Calculated properties

polar orthorhombic (Pca21) Hf0.5Zr0.5O2 with Ce on 18.8% of the cation sites (stress-free, one quasi-random Hf13Zr13Ce6O64 cell) was studied in r2SCAN+rVV10, where its volume per cation equals 35.00 Å³ and its average polar anion displacement relative to the fluorite structure equals 0.249 angstrom. Tetrakis(dimethylamido)hafnium adsorbed on a full inhibitor layer of hexafluoroacetylacetone (enol) (bound by Hhfac → C5HO2F6* + ½ H2; 2.5 per nm²), less one molecule per cell, on bare Ru(0001) (1.57 nm² cell, gas at 10 Pa) was studied in transition-state theory on optB88-vdW//r2SCAN+rVV10 (remark: not checked against measurements; with estimated vibrations), where its log₁₀ of the equilibrium fractional surface coverage of the undissociated molecule at 250 °C, reactions excluded equals -2.2. Within r2SCAN ΔSCF, an O atom (neighbours Ga at 1.75 Å (which has 3 O), Ga at 1.90 Å (4 O), Zn at 1.96 Å (4 O); 2.95 Å from the defect) at an O vacancy (charge +2; the missing O was bonded to 2 In and 1 Ga; nearest metals In at 2.4 Å, Ga at 2.5 Å, In at 2.6 Å, Ga at 3.2 Å and In at 3.4 Å) in InGaZnO4 in a low-density amorphous state at 5.24 g/cm³ (remark: not checked against measurements; a learned potential made the glass; without the cell's charged background, about 0.2 eV higher per unit of positive charge) is found to have an O 1s BE shift vs. mean O BE of the defect-free film of 1.34 eV. Interstitial F in BN (space group F-43m) (charge +1) was studied in PBEsol (partly with r2SCAN force constants) + T-matrix (remark: not checked against measurements; the defect's scattering is probably a little low; a weak resonance can come from the cell's size; from a small supercell, whose images affect the defect strongly), where its phonon frequency at the scattering resonance equals 4.4 THz. A surface Mg atom (bonded to 5 O, and to F of the adsorbate; 0.2 Å above the adsorbate-free surface's top heavy atom) beside reacted HF (split into F (on Mg) and H (on O)) on bare MgO(100) surface (coverage 0.71 per nm²) was studied in HSE06 ΔSCF on r2SCAN+rVV10 geometries (remark: its lab check passed, but had no case like this; its calibration, in a metal, may not carry over; other products may be lower), where its BE(Mg 2p3/2) relative to E_vac of the surface prior to adsorption (single-line experimental calibration) equals 53.81 eV. An O atom (bonded to 1 In and 3 Zn; 3.81 Å from the defect) at an O vacancy holding two H (charge +2; as one H on metal and a hydroxyl; the missing O was bonded to 1 In, 1 Ga and 2 Zn; nearest metals Ga at 1.9 Å, Zn at 2.0 Å, Zn at 2.2 Å, In at 3.1 Å and Ga at 3.5 Å) in amorphous multicomponent oxide with In, Ga and Zn cations in a mole ratio of 1:3:6 was studied in LAK on r2SCAN geometries (remark: such values missed their lab check; a learned potential made the glass), where its ¹⁷O quadrupole coupling constant (C_Q) equals -2.43 MHz. Within RPBE at r2SCAN's lattice, the vacancy-fluorine pair (V_Si–F_O) in α-quartz silicon dioxide (charge -3, C1 symmetry) (remark: further local modes may be missing) is found to have a fluorine–silicon bond distance in the defect center of 1.584 angstrom. Within r²SCAN, a Zn atom (bonded to 6 O at 1.95 to 2.44 Å) in amorphous multicomponent oxide with In, Ga and Zn cations in a mole ratio of 2:1:1 (defect-free, quenched sample 2) (remark: such values missed their lab check; a learned potential made the glass) is found to have a ⁶⁷Zn NMR quadrupolar coupling parameter C_Q of -27.3 MHz and an EFG asymmetry parameter η of 0.84. Within LAK on r2SCAN geometries, an O atom (bonded to 3 In and 1 Ga; 2.87 Å from the defect) at an O vacancy holding two H (charge +2; as one H on metal and a hydroxyl; the missing O was bonded to 2 In, 1 Ga and 1 Zn; nearest metals Zn at 1.9 Å, In at 2.2 Å, Ga at 2.4 Å, In at 2.6 Å and Zn at 3.2 Å) in amorphous multicomponent oxide with In, Ga and Zn cations in a mole ratio of 2:1:2 (remark: such values missed their lab check; a learned potential made the glass) is found to have a ¹⁷O quadrupole coupling constant (C_Q) of -1.34 MHz. gaseous HfI(NMe2)3⁺ (doublet, cation of: tris(dimethylamido)iodohafnium) was studied in ωB97X-D3(BJ), where its algebraically smallest sum of Hirshfeld atomic spin populations over one NMe2 ligand equals 0.00 and its maximum spin population on an individual dimethylamide ligand from Hirshfeld analysis equals 0.91. gaseous FeI2⁻ (quartet, anion of: iron diiodide) was studied in ωB97X-D3(BJ), where its harmonic vibrational frequency of mode 1 of 4 (ascending order) equals 65 1/cm, its harmonic vibrational frequency of mode 2 of 4 (ascending order) equals 66 1/cm, its harmonic vibrational frequency of mode 3 of 4 (ascending order) equals 133 1/cm and its harmonic vibrational frequency of mode 4 of 4 (ascending order) equals 297 1/cm. the Si(NH2)2(SiH3)(NHSiH3) + H3PO4 reaction leading to SiH3(NH2) + Si(NH2)2(SiH3)(OP(O)(OH)2) in an aqueous medium (undissociated molecules at 1 mol/L in pure water, no explicit solvent) was studied in DLPNO-CCSD(T)/CBS//B3LYP-D4 plus ωB97M-V/SMD solvation (remark: checked against only a few measurements), where its ΔG at 25 °C equals -59.8 kJ mol⁻¹. Within scalar-relativistic LDA, an isolated O⁰–Xe⁰ atom pair (lowest electronic state found, relative to the separate atoms) (remark: not checked against measurements) is found to have a V(r = 1.8 Å) of -0.932 eV, a V(r = 2 Å) of -0.863 eV, a V(r = 2.2 Å) of -0.310 eV, a V(r = 2.4 Å) of -0.435 eV, a V(r = 2.6 Å) of -0.426 eV and a V(r = 2.8 Å) of -0.355 eV. Within one-shot HSE06 on r2SCAN+rVV10 orbitals and geometries, a substrate-free Hf0.5Zr0.5O2 film with a thickness of 8 cation layers, cut parallel to the (110) plane of the polar Pca21 crystal (polar axis c, Hf and Zr in alternate planes, with 1 H2O taken up on each face per 37 Å² cell) (remark: not checked against measurements) is found to have an excess energy over the bulk monoclinic (P21/c) polymorph and free H2O molecules at 0 K of 268.8 meV per cation and an energy of the parent bulk crystal relative to the bulk monoclinic (P21/c) phase of 66.7 meV per cation. Within one-shot HSE06 on r2SCAN+rVV10 orbitals and geometries, a substrate-free HfO2 film 5 cation layers thick, cut parallel to the (101) plane of the tetragonal P42/nmc crystal (indexed on a 3.6 × 3.6 × 5.2 Å cell, with 1 HF taken up on each face per 45 Å² cell) (remark: not checked against measurements; sensitive to the arrangement of H; the k-mesh can miss a band edge) is found to have an average bulk-based EA of the two surfaces of 2.23 eV. Within r2SCAN on r2SCAN+rVV10 geometries, a C atom (bonded to 3 C and Sr; one of 10 alike) of gaseous bis(pentamethylcyclopentadienyl)strontium (Sr(C5Me5)2) (isolated molecule) is found to have a Bader charge on C in the ground state of -0.12 e, a net Bader charge of the core-ionized carbon atom, core-hole charge included of -1.26 e and an initial-state ΔBE(C 1s) range across like atoms (max − min) of 0.05 eV. Within r²SCAN, a Zn atom (bonded to 4 O; 3.72 Å from the defect) at interstitial H (charge -1; as H on metal; nearest metals Zn at 1.6 Å, Zn at 1.7 Å, Zn at 2.7 Å, Zn at 2.8 Å and In at 2.8 Å) in amorphous In-Zn oxide (In:Zn = 1:5) (remark: such values missed their lab check; a learned potential made the glass; usually not the lowest form at this charge) is found to have a ⁶⁷Zn NMR quadrupolar coupling parameter C_Q of 20.9 MHz and an EFG asymmetry parameter η of 0.47. The reaction O-H* + Ru(EtCp)2 → O-Ru(EtCp)* + EtCpH (Ru(EtCp)2 = bis(ethylcyclopentadienyl)ruthenium) on TiN(111) + 1 ML O (next-layer N sites) + 1/3 ML H (on O) (0.93 nm² cell) was studied in optB88-vdW//r2SCAN+rVV10 (remark: not checked against measurements), where its energy change of reaction from isolated reactants to adsorbed products equals 0.23 eV, its reaction energy from the separated reactants to the separated products equals 0.78 eV and its reaction energy for desorption of the gaseous product equals 0.56 eV. The reaction Ga (second layer) + Si (top layer) → Ga (top layer) + Si (second layer) (direct exchange between the top two layers; the two bonded atoms swap places directly, with no adatom or vacancy to help) on clean Si(001)-2×1, strained by −1.5% in its plane (2.29 nm² cell) was studied in HSE06-D3(BJ)//r2SCAN+rVV10 (remark: not checked against measurements; its electronic state is in doubt), where its ΔE_rxn equals -0.52 eV and its ΔE to the best-site product found equals -0.68 eV. The reaction C5H14NSi* + H2O → SiMe3(NMe2) + OH* at a full inhibitor layer of (dimethylamino)trimethylsilane (bound by SiMe3(NMe2) → SiC5H14N* + ½ H2; 2.0 per nm²) on bare molybdenum(110) (1.54 nm² cell) was studied in optB88-vdW//r2SCAN+rVV10 (remark: r2SCAN+rVV10 missed its lab check on layers' densities and losses), where its TS energy relative to separated reactants equals 0.16 eV, its energy change of reaction from isolated reactants to adsorbed products equals -0.81 eV, its reaction energy from the separated reactants to the separated products equals 0.39 eV, its ΔE_rxn (separated reactants → separated products, surface annealed) equals -0.07 eV and its reaction energy for desorption of the gaseous product equals 1.19 eV. a regular Si-Si bond near the SiO2/strained-Si0.5Ge0.5(001) interface (lattice-matched in plane to Si) (1.6 Å into the Si0.5Ge0.5 from interface 1, total charge 0, reaction: Si-Si + HF → Si-F + H-Si) was studied in HISS + transition-state theory with a kT/h prefactor (remark: one path at one site in one model; the products have a lower arrangement; not checked against measurements), where its zero-point-corrected log10 of the reverse reaction rate in s⁻¹ at 125 °C equals -9.6 and its zero-point-corrected log10 of the reverse reaction rate in s⁻¹ at 400 °C equals -0.2. Within B2GP-PLYP-D3(BJ)//ωB97X-D3(BJ), the gas-phase ion-pair formation e⁻ + FeCp → Fe⁺ + Cp⁻ + e⁻ (remark: not checked against measurements; a ground state's spin is unsure) is found to have a thermochemical reaction threshold ΔE(0 K) of 8.41 eV. near-interface oxygen vacancy in a-SiO2/a-InGaZnO4, structural model 2 (0.5 Å into the amorphous InGaZnO4 from interface 2, total charge 0, reaction: among the atoms of the O vacancy + H2, a step that breaks In-Si, Zn-O and H-H and forms In-O, In-O, In-O, In-H, Zn-O, Zn-O and Si-H) was studied in HSE (remark: one path at one site in one model; not checked against measurements), where its ΔE_rxn equals -0.93 eV. Within transition-state theory on r2SCAN-D4//PBE0-D3(BJ), the gas-phase reaction LaI3 + H2O → LaI2(OH) + HI (remark: not checked against measurements; the saddle lies below the separated products; the reactants first form a complex; the barrier from the reactants' complex may be much higher) is found to have a lg(k′/s⁻¹) at 200 °C and 100 Pa coreactant partial pressure, pseudo-first-order of 4.3, a lg(k′/s⁻¹) at 300 °C and 100 Pa coreactant partial pressure, pseudo-first-order of 4.3 and a lg(k′/s⁻¹) at 400 °C and 100 Pa coreactant partial pressure, pseudo-first-order of 4.2.